{"formula": "subsurface interstitial P under the Pd(111) surface", "case": "1.7 P atoms/nm², most stable site up to 2.15 Å deep", "xc": "BEEF-vdW on rescaled rev-vdW-DF2 geometries", "remark": "the same calculation in rev-vdW-DF2 missed its lab check on pure metals", "energy change on absorbing one phosphorus atom from PH3 gas, leaving 3/2 H2 in the gas phase (negative if energy is released) [eV]": -2.16, "energy relative to adsorbed P [eV]": -0.44}
{"formula": "Si-terminated hexagonal MoSi2(10-11) slab with P in a subsurface interstitial position", "case": "1.4 × 10¹⁴ P atoms/cm², most stable position down to a depth of 2.15 Å", "xc": "r²SCAN+rVV10 on rescaled rev-vdW-DF2 geometries", "remark": "the same calculation in rev-vdW-DF2 missed its lab check on pure metals; a host atom moved far off its site; metastable, as a structure with a displaced host atom lies over 1 eV lower", "energy change on absorbing one phosphorus atom from PH3 gas, leaving 3/2 H2 in the gas phase (negative if energy is released) [eV]": 2.74, "energy relative to adsorbed P [eV]": 4.06}
{"formula": "interstitial B in the subsurface of Si/Ti-terminated Ti5Si3(0001)", "case": "2.1 × 10¹⁴ B atoms/cm², most stable position down to a depth of 2.15 Å", "xc": "RPBE on rescaled rev-vdW-DF2 geometries", "remark": "the same calculation in rev-vdW-DF2 missed its lab check on pure metals", "energy change on absorbing one boron atom from BH3 gas, leaving 3/2 H2 in the gas phase (negative if energy is released) [eV]": -2.25, "energy relative to adsorbed B [eV]": -2.06}
{"formula": "sulfur interstitial in the subsurface region of W(100)", "case": "S coverage of 1.2 atoms/nm², most favorable site 2.15 to 4.3 Å beneath the surface", "xc": "r²SCAN+rVV10 on rescaled rev-vdW-DF2 geometries", "remark": "the same calculation in rev-vdW-DF2 missed its lab check on pure metals; a host atom moved far off its site", "reaction energy for H2S(g) → S(absorbed) + H2(g) (negative if exothermic) [eV]": 3.12, "energy relative to adsorbed S [eV]": 6.30}
{"formula": "subsurface interstitial S under the Rh(110) surface", "case": "1.6 S atoms/nm², most stable site 2.15 to 4.3 Å deep", "xc": "rev-vdW-DF2", "remark": "this method missed its lab check on pure metals; metastable, as a structure with a displaced host atom lies lower", "reaction energy for H2S(g) → S(absorbed) + H2(g) (negative if exothermic) [eV]": 2.16, "energy relative to adsorbed S [eV]": 4.63}
{"formula": "hydrogen interstitial in the subsurface region of Cu(110)", "case": "H coverage of 1.8 atoms/nm², most favorable site 2.15 to 4.3 Å beneath the surface", "xc": "BEEF-vdW on rescaled rev-vdW-DF2 geometries", "reaction energy ΔE for 1/2 H2(g) → absorbed H (ΔE < 0 exothermic) [eV]": 0.69}
{"formula": "Si/Ti-terminated C54-TiSi2(131) slab with O in a subsurface interstitial position", "case": "axis order a < b < c, 1.4 O·nm⁻², most stable subsurface site within the first 2.15 Å", "xc": "BEEF-vdW on rescaled rev-vdW-DF2 geometries", "remark": "the same calculation in rev-vdW-DF2 missed its lab check on pure metals; run without spin, though it may be magnetic", "reaction energy for H2O(g) → O(absorbed) + H2(g) (negative if exothermic) [eV]": 0.41, "energy relative to adsorbed O [eV]": 2.23}
{"formula": "γ-TiAl(110), Al termination, with Si in a subsurface interstitial site", "case": "indices of the four-atom cell, 1.5 Si atoms/nm², most stable site 2.15 to 5 Å deep", "xc": "BEEF-vdW on rescaled rev-vdW-DF2 geometries", "remark": "the same calculation in rev-vdW-DF2 missed its lab check on pure metals; a whole plane shifted sideways, so it may depend on the slab's size; metastable, as a structure with a displaced host atom lies over 1 eV lower", "absorption energy (Si taken from solid Si, negative if exothermic) [eV]": 2.95}
{"formula": "O absorbed interstitially just under the Si-terminated PtSi(011) surface", "case": "axes b < a < c, 1.3 O atoms/nm², most stable site up to 2.37 Å deep", "xc": "RPBE on rescaled rev-vdW-DF2 geometries", "remark": "the same calculation in rev-vdW-DF2 missed its lab check on pure metals; metastable, as a structure with a displaced host atom lies lower", "reaction energy for H2O(g) → O(absorbed) + H2(g) (negative if exothermic) [eV]": 1.56}
{"formula": "subsurface interstitial Cl under the Co/Si-terminated CoSi2(110) surface", "case": "1.2 Cl atoms/nm², most stable site up to 2.15 Å deep", "xc": "BEEF-vdW on rescaled rev-vdW-DF2 geometries", "remark": "the same calculation in rev-vdW-DF2 missed its lab check on pure metals; metastable, as a structure with a displaced host atom lies over 1 eV lower", "solution energy E_sol of Cl relative to HCl(g) − ½ H2(g) (E_sol < 0 exothermic) [eV]": 5.52, "energy relative to adsorbed Cl [eV]": 6.47}